{"formula": "Bi2Si3O9", "sg": "P6_3/m", "case": "Hg substitutional on Bi, 1 in 4", "xc": "r²SCAN+D3(BJ)-ATM", "total spin moment ms of the cell [μ_B]": 1, "largest on-site spin moment [μ_B]": 0.149}